Calculations on a Hf atom (in Br2HHfO; bonded to O and 2 Br, and to 3 O of the surface) of the adsorbed product of the step O-HfBr3* + H2O → O-HfBr2(OH)* + HBr (earlier: HfBr4 binds at O-H and loses Br as HBr) on HfO<sub>2</sub>(-111) (monoclinic, hydroxylated, 2.3 terminal OH nm⁻² + 2.3 bridging OH nm⁻²) (surface concentration Γ = 0.76 nm⁻²) with PBEsol ΔSCF on r2SCAN+rVV10 geometries (remark: its lab check passed, but had no case like this; the product may have lower forms; less sure for a transition metal in a compound) yield a Hf 4f7/2 binding energy shift relative to the substrate peak of 0.35 eV.
Calculations on bilayer BN (0° twist, sliding from Ab Bc to Ab Ca) (ε<sub>biaxial</sub> = -4%, registry given bottom first, anions in caps) with rev-vdW-DF2 (remark: not checked against measurements) yield a theoretical shear strength for interlayer slip of 250 MPa.
With r2SCAN on HSE06 geometries, we obtain for Zn on Ga's site next to interstitial F in wurtzite GaN [P63mc] (charge -1, spin 1/2, about Cs symmetry, nucleus: Ga with 4 N at 1.94 to 1.95 Å, 4.14 Å from the atom with the most spin, mean of 2 alike) (remark: the isotropic part lacks core polarization; in a test radical the isotropic part was over 25% off the all-electron value) an isotropic hf interaction constant a of ⁶⁹Ga of -4.37 MHz and an anisotropic part (A∥ − a<sub>iso</sub>)/2 of the ⁶⁹Ga hyperfine interaction of 1.76 MHz.
Calculations on an O atom (bonded to 3 Ga; 2.88 Å from the defect) at an O vacancy with one H 4.3 Å away (charge +1; as H on metal; the missing O was bonded to 1 In and 2 Ga; the metals nearest to the vacant site are Ga at 1.9 Å, In at 2.0 Å, Ga at 2.3 Å, In at 2.9 Å and Ga at 3.5 Å) in amorphous InGaO_x (In/Ga = 1/2) with r2SCAN (remark: such values missed their lab check; a learned potential made the glass) yield a ¹⁷O quadrupole coupling constant (C_Q) of 4.86 MHz and an asymmetry parameter of the nuclear quadrupole interaction of 0.29.
With rev-vdW-DF2 with spin-orbit coupling, we obtain for a single GaSe-type InS layer on a single ZrSe<sub>2</sub> layer in antiparallel orientation and AbC BaaB registry (site order bottom to top, uppercase = anion, coherently strained layers) (remark: not checked against measurements) a VBM at Γ relative to the vacuum level above of -5.801 eV, a proportion of the valence-band-edge state localised in layer 1 from the bottom of 100 %, a proportion of the valence-band-edge state localised in layer 2 from the bottom of 0.00 %, a CBM at M vs. vacuum (top surface) of -5.390 eV, a fraction of the CBM probability density in layer 1 from the bottom of 99 % and a fraction of the CBM probability density in layer 2 from the bottom of 1 %.
With r2SCAN, we obtain for an O atom (bonded to 1 In and 2 Zn; 2.85 Å from the defect) at an O vacancy (charge 0; the missing O was bonded to 4 Zn; nearest metals Zn at 1.6 Å, Zn at 1.8 Å, Zn at 1.9 Å, Zn at 2.6 Å and Ga at 3.5 Å) in amorphous 1:3:6 indium-gallium-zinc oxide (remark: such values missed their lab check; a learned potential made the glass) a ¹⁷O quadrupole coupling constant (C_Q) of 4.81 MHz and an asymmetry parameter of the nuclear quadrupole interaction of 0.50.
Calculations on an O atom (bonded to 3 In and 1 Zn at 2.07 to 2.45 Å) in amorphous In-Zn oxide (In:Zn = 1:3) (defect-free, quenched sample 7) with r2SCAN (remark: such values missed their lab check; a learned potential made the glass) yield a ¹⁷O quadrupole coupling constant (C_Q) of 4.17 MHz and an asymmetry parameter of the nuclear quadrupole interaction of 0.79.
With r2SCAN+rVV10, we obtain for rock-salt ZnO with 12.5% La substitution and 6.25% compensating cation vacancies (both per cation site) (stress-free, Zn<sub>39</sub>La<sub>6</sub>O<sub>48</sub> SQS supercell, one configuration) an effective CN of Zn of 5.2, an average bond length of Zn of 2.099 Å, an effective CN of La of 5.7, an average bond length of La of 2.399 Å, an effective CN of O of 4.6 and an average bond length of O of 2.114 Å.
Calculations on Al on Ga's site with added F near the interface of amorphous HfO2 on amorphous InGaZnO4 (1.0 Å into the amorphous InGaZnO4 from interface 1) with r2SCAN (remark: one site in one model; the passivant doesn't stay bonded at the defect; includes a wider rearrangement of the stack; not checked against measurements) yield a binding energy relative to interstitial F 5.0 Å into amorphous InGaZnO<sub>4</sub>, bound positive, Fermi level at the amorphous InGaZnO<sub>4</sub> valence band edge of 1.91 eV and a fluorine binding energy with respect to interstitial F 5.0 Å into amorphous InGaZnO<sub>4</sub> (positive = bound), Fermi level in the middle of the amorphous InGaZnO<sub>4</sub> band gap of 0.40 eV.
Calculations on the Ni<sub>Al</sub> defect in wurtzite AlN [P6<sub>3</sub>mc, no. 186] (orientation-averaged, net charge -2 e, 1 unpaired e⁻, free-carrier scattering not included) with r2SCAN + T-matrix and Boltzmann transport (remark: this method missed its lab check on dopants that give free carriers; the defect's scattering is probably a little low; leaves out scattering by the defect's spin or reorientation) yield a n<sub>defect</sub> for a 10% reduction in κ<sub>L</sub> at 300 K of 3e+18 cm^-3 and a n<sub>defect</sub> for a 50% reduction in κ<sub>L</sub> at 300 K of 5e+19 cm^-3.
With r2SCAN ΔSCF, we obtain for a nearest-neighbor Ta<sub>Hf</sub>–Al<sub>Zr</sub> pair in ordered Hf<sub>0.5</sub>Zr<sub>0.5</sub>O<sub>2</sub> [Pc, no. 7] (polar orthorhombic phase, Hf and Zr in alternate (001) planes, charge -2, atom: Ta with 6 O at 1.98 to 2.19 Å and 1 Zr at 2.91 Å, part of the defect) (remark: such values missed their lab check, which had only other elements; the frozen core may make Ta's shifts 10 to 20% too large) a Ta 4f BE shift referenced to the tantalum-on-hafnium defect with charge +1 of -2.54 eV, a Ta 4f BE shift due to initial-state effects, relative to the Ta-on-Hf defect at q = +1 of -2.11 eV and a final-state contribution to the Ta 4f core-level shift relative to Ta on the Hf site in charge state +1 of -0.43 eV.
Calculations on HCO on the (211) surface of rhodium precovered with 9.4 CO species per nm² (surface cell area 1.07 nm²) with r2SCAN+rVV10//rev-vdW-DF2 (remark: the same calculation in rev-vdW-DF2 missed its lab check on clean surfaces; the slab's lower magnetic state isn't used) yield a ΔE<sub>form</sub> with CH<sub>4</sub>, H<sub>2</sub>O and H<sub>2</sub> gases as the energy reference of 1.74 eV and a change in adsorption energy relative to the clean surface (positive = weaker binding) of 0.78 eV.